Computed values

Task: estimate the ωB97M-V with measured sublimation enthalpies result for the reaction IrCp(CO)2(g) + 9/5 N2H4(g) → Ir(s) + 18/5 HCN(g) + 2 CO(g) + 3/2 H2(g) + 7/5 CH4(g) (remark: this method missed its lab check).
Answer: ΔH(298 K) of reaction 1.82 eV

Task: estimate the ωB97M(2) with measured sublimation enthalpies result for the reaction Ru(Me-amd)2(CO)2(g) + 5 O2(g) → Ru(s) + 6 CO2(g) + 4 HCN(g) + 7 H2(g) (Me-amd: N,N'-dimethylacetamidinate) (remark: the same calculation in ωB97M-V missed its lab check).
Answer: ΔH(298 K) of reaction -15.39 eV